First-principles data

Within PBEsol, Cs2HgFBr3 [Immm] is found to have a heat of formation of -1.56 eV atom⁻¹.
AgBi3S6 [P-1] (uniaxial strain ε = -0.8% along [010]) was studied in r2SCAN, where its E_strain equals 0.347 meV per atom and its uniaxial stress (+ tensile, − compressive) equals -0.513 GPa.
SnGeSi4 [Cm] was studied in r2SCAN+rVV10, where its hole conductivity effective mass (directional harmonic mean) equals 0.170 mₑ.
CaCo2Si2 [I4/mmm] (uniaxial strain ε = +1% along [110]) was studied in HSE06 (remark: without LO-TO splitting), where its highest-frequency Γ mode without LO–TO splitting equals 403 cm-1.